Crystal  Space group  Case  Theory  Volume per atom [Å3/atom]
Cu₂SbTe  Amm2, #38  -  r2SCAN  21.2
BrF₂Li  R3̄m, #166  -  PBEsol  15.1
AlCsTe₂  C2/c, #15  -  optPBE-vdW  42.0
Sn3Bi2Se6  P-31m  -  PET-OMAD-S (machine-learned potential)  28.5
Ba₃Cu₂O₅Sc₂Te₂  I4/mmm, #139  -  PBEsol  18.0
LaRu₂Zn₃  P6/mmm, #191  -  PBEsol  16.7
BPbTi₃  Pm3̄m, #221  -  PET-OMat-S (machine-learned potential)  16.5
AsCaPt  P6̄m2, #187  -  PBEsol+SOC  20.8
SnGe  C2/m  -  LDA  22.6
RhRu₃  P6₃/mmc, #194  -  r2SCAN+SOC  13.5
ordered In₀.₅Al₀.₅P  P4̄m2, #115  +1% biaxial strain in the (110) plane  LDA  22.4
BNi₆Sn₂  Fm3̄m, #225  -  PBEsol  11.8